Computed values

crystal & symmetry & system & functional & remark & theoretical energy band gap [eV] & lab value \\
\hline
Ag7Al & Fmmm, no. 69 & [010], [100] shear strain component = +4.5% & HSE06 & - & 0.0 & - \\
HgZnTe2 & P3m1 & - & LDA & doubtful: the gap is so narrow that the bands may be crossed or inverted & 0.1 & - \\
SbGaS3 & R3m, no. 160 & - & r²SCAN+D3(BJ) & - & 0.6 & - \\
Zr2Te & P63/mmc, no. 194 & fixed Ti2Te cell & r²SCAN+SOC & - & 0.0 & - \\
Ta4Au & I4/m, no. 87 & - & MGGAC & - & 0.0 & - \\
Li8SnSiO8 & Amm2 & - & GW (G₀W₀@r²SCAN) & - & 6.4 & - \\
VAl2Fe & I-4m2, no. 119 & - & PBEsol+DMFT & - & 0.0 & - \\
C5H4F2OS2 & C2/c & - & rVV10 & - & 3.1 & - \\
RbTaP2O8 & C2/m & - & HSE06 & - & 5.0 & - \\
tetragonal Nb5Ge3 & - & at a pressure of 5 GPa & HSEsol & - & 0.0 & Nb5Ge3 (I4/mcm) at ambient pressure: band gap = 0 eV (a metal, no gap) \\
SbGaO2Se & P4mm, no. 99 & (001) biaxial strain, ε = -0.75% & HSE06 & - & 1.7 & - \\
CdSnBi2 & Fm-3m, no. 225 & at a pressure of 6 GPa & HSEsol & - & 0.0 & - \\
hexagonal InGaO3 & P63/mmc, no. 194 & - & GGA-PBEsol & - & 1.6 & InGaO3 (β-Ga2O3 type, C2/m): band gap = 3.3 eV (approximate) \\
PbZnSSe & P2/m, no. 10 & - & GGA-PBEsol & - & 0.0 & - \\
SrBi2TiO6 & R3, no. 146 & at a pressure of 3 GPa & r²SCAN & - & 3.1 & - \\
K4Li2AlGaP4 & I222, no. 23 & at a pressure of 2 GPa & LDA & - & 1.6 & - \\
Cs2Cu2ZrTe4 & C222, no. 21 & - & rSCAN & - & 1.0 & - \\
Rb3KNa2Li2Te4 & Fmm2, no. 42 & - & B3LYP & - & 3.4 & - \\
RuAu7 & Fm-3m, no. 225 & fixed RuIr7 cell & HSE06 & - & 0.0 & - \\
ScSi2 & Cmcm & +3% shear strain between [010] and [100] & HSEsol & - & 0.0 & - \\
V2NiRu7Si6 & Fmm2, no. 42 & (001) biaxial strain, ε = -1.5% & OFR2 & - & 0.0 & - \\
In2Ga3Al3As8 & P3m1, no. 156 & - & HSE06 & - & 1.2 & - \\
CaMnRuGe2 & I-4m2, no. 119 & spin spiral with a rotation angle of 120° & AM05 & - & 0.0 & - \\
Sr2SnH8 & C2/m, no. 12 & (001) biaxial strain, ε = +2% & HSE06 & - & 3.1 & - \\